According to DFT-LDA, ScInS3 in Cmc21 (remark: doubtful) has an average electron effective mass of 0.73 m_0.
According to DFT (PBEsol), potassium thallium chloride (KTlCl₂) in R3m, rhombohedral has an average electron effective mass of 0.44 m_0.
At the mTASK level, Bi₃As₅Se₁₂ in Pm, monoclinic shows an average electron effective mass of 0.29 m_0.
At the DFT (PBEsol) level, BaCdTiSe4 in P21/m (remark: doubtful) shows an average electron effective mass of 1.55 m_0.
According to r2SCAN meta-GGA, lead titanium tin oxide (Pb₃Ti₂SnO₉) in Cm, monoclinic (remark: doubtful) has an average electron effective mass of 1.49 m_0.
According to HSE06 hybrid DFT, tantalum tungsten molybdenum oxide (Ta₂WMoO₁₁) in R3m, rhombohedral has an average electron effective mass of 0.71 m_0.
At the r2SCAN meta-GGA level, CrAsTe in Pca2₁, orthorhombic shows an average electron effective mass of 1.37 m_0.
According to HSE06+D3(BJ), a sheet of ScSiSe₃ in R3̄, rhombohedral (1-layer) has an average electron effective mass of 0.49 m_0.
At the HSE06 hybrid DFT level, cadmium tin selenide (Cd₂SnSe₄) in I4̄, tetragonal shows an average electron effective mass of 0.16 m_0.
According to TASK, beryllium mercury selenide (Be₃HgSe₄) in P4̄3m, cubic has an average electron effective mass of 0.18 m_0.
According to r2SCAN meta-GGA, Mg₂Zn₃S₄Se in Cm, monoclinic has an average electron effective mass of 0.22 m_0.
According to DFT (PBEsol), WMo₂S₅Te in Cm, monoclinic has an average electron effective mass of 0.63 m_0.
At the DFT (PBEsol) level, magnesium cadmium zinc telluride (MgCd₃Zn₂Te₆) in Cm, monoclinic shows an average electron effective mass of 0.09 m_0.
According to MS2, Sn₂PbTeO₄Br₂ in Amm2, orthorhombic has an average electron effective mass of 0.54 m_0.
According to rVV10, BiSb₃S₂Se₄ in Pm, monoclinic has an average electron effective mass of 0.23 m_0.
According to DFT (PBEsol), Pb₂GeO₄ in Fddd, orthorhombic has an average electron effective mass of 0.54 m_0.
At the r2SCAN meta-GGA level, lithium silver chloride (LiAg₃Cl₄) in I4̄2m, tetragonal shows an average electron effective mass of 0.39 m_0.
At the HSE06 hybrid DFT level, beryllium zinc telluride (BeZnTe₂) in Pna2₁, orthorhombic (remark: doubtful) shows an average electron effective mass of 0.30 m_0.
At the optPBE-vdW level, aluminum lead bromide (Al₂PbBr₆) in R3, rhombohedral (remark: doubtful) shows an average electron effective mass of 2.14 m_0.
According to DFT-LDA, silver mercury bromide (Ag₂HgBr₄) in I4̄, tetragonal has an average electron effective mass of 0.18 m_0.
According to DFT (PBEsol), ordered Si₁.₅Ge₀.₅C in Cmc2₁, orthorhombic has an average electron effective mass of 0.30 m_0.
At the MS2 level, magnesium tantalum selenide (MgTa₂Se₄) in Pnnm, orthorhombic shows an average electron effective mass of 0.54 m_0.
At the BLYP level, cadmium sulfide (CdS) in Cmc2₁, orthorhombic shows an average electron effective mass of 0.13 m_0. Experiment gives CdS (P63mc) an electron mass of 0.2 m_e (0 K).
According to HSE06 hybrid DFT, sodium lithium manganese iodide (NaLiMnI₄) in I4̄, tetragonal has an average electron effective mass of 0.35 m_0.